{"compound": "potassium calcium bismuth iodide KCaBiI6", "space_group": "P312", "system": "+1.6% biaxial strain in (0001), no Poisson relaxation", "method": "r²SCAN+D3(BJ)-ATM", "direction-averaged optical dielectric constant": 3.762, "orientationally averaged refractive index in the long-wavelength limit": 1.940, "birefringence n∥ − n⊥ relative to the optic axis": -0.138}
{"compound": "tin lead hafnium oxide SnPbHf2O6", "space_group": "R3m", "method": "PBEsol", "direction-averaged optical dielectric constant": 5.859, "orientationally averaged refractive index in the long-wavelength limit": 2.421}